We ran HSE06 on B6As5Sb (No. 6) (-3% (100) biaxial strain) and found that its theoretical band gap is 1.13 eV. We ran LDA on Zr3TiC2Sn2 (No. 156) (+3.6% strain applied along the [11-20] axis) and found that its density of states within about 0.2 eV of the Fermi level is 0.438 states/eV per atom.